{"formula": "ZnBi2O6", "sg": "P-31m", "case": "(10-10) surface, 9.5 Å film", "xc": "r2SCAN", "calculated electronic band gap [eV]": 0.68, "measured": "bulk ZnBi2O6 (P42/mnm): optical gap 1.53 eV (diffuse reflectance)"}
{"formula": "Al1 In1 Se2", "sg": "P-1, no. 2", "case": "(010) slab, 15.1 Å slab", "xc": "PBEsol", "surface energy [J m⁻²]": 0.17}
{"formula": "Ge3 La1 Pt1", "sg": "P2/m, no. 10", "case": "aluminum dopant on a germanium site (Al_{Ge}) (site 2 of 3), 8.33% Al doping", "xc": "LAK", "density of electronic states g(E) within roughly 0.4 eV on either side of the Fermi level [states/eV per atom]": 0.317}
{"formula": "NpSe", "sg": "Fm-3m", "case": "(110) surface, 6.0 Å film", "xc": "LDA", "remark": "doubtful: it includes the strain energy of another functional's geometry", "surface energy [J m⁻²]": 1.48}
{"formula": "Al1 As2 In3 P2", "sg": "Fmm2, no. 42", "xc": "r2SCAN", "θD from the mean sound velocity [K]": 307.6}
{"formula": "Al1 Cu1 Zr1", "sg": "P31m, no. 157", "case": "neutral vacant zirconium site (Va_{Zr}), 27-atom host supercell", "xc": "TM", "density of electronic states g(E) within roughly 0.4 eV on either side of the Fermi level [states/eV per atom]": 0.594}
{"formula": "Al2 Au1 Ga1 Y3 Zn2", "sg": "Amm2, no. 38", "xc": "r2SCAN", "E_form [eV per atom]": -0.66}
{"formula": "Cd1 Mg1 Se4 Zn2", "sg": "Cm, no. 8", "case": "phosphorus dopant on a selenium site (P_{Se}) (next to 1 Cd, 1 Mg and 2 Zn), 1 out of 16", "xc": "MACE-MPA-0 (machine-learned potential)", "substitution energy [eV]": 1.36}
{"formula": "Ge1 In3 Sr2 Zn4", "sg": "C222, no. 21", "case": "gold dopant on a zinc site (Au_{Zn}) (site 2 of 3), 1 out of 12", "xc": "r2SCAN", "lattice constant a [Å]": 6.346, "b [Å]": 6.460, "unit-cell parameter c [Å]": 11.33, "average bond length at the dopant site (4 nearest neighbors) [Å]": 2.747, "relative change in mean atomic volume [%]": 0.453}
{"formula": "In4 N5 Sc1", "case": "(100)-oriented slab, slab thickness ca. 7 Å, Miller indices {310} in the underlying cubic lattice, Y substitution at the outermost In positions", "xc": "v2-sregTM", "IP [eV]": 3.44}
{"formula": "Ag1 Au1 Sc1", "sg": "P4/mmm, no. 123", "case": "(110) slab, 5.0 Å slab", "xc": "r2SCAN", "surface energy [J m⁻²]": 1.17}
{"formula": "Nb1 O10 V1 W2", "sg": "P4mm, no. 99", "case": "neutral tungsten interstitial (W_{i}), 28-atom host supercell", "xc": "r2SCAN", "net spin magnetisation per cell [μ_B]": 2, "largest single-site spin moment (m_max) [μ_B]": 0.714}